{"compound": "Mo3W", "space_group": "Fm-3m, No. 225", "method": "WC", "remark": "doubtful: it includes the strain energy of another functional's geometry", "mixing energy relative to Mo and W in the Im-3m structure [meV per atom]": -4.292}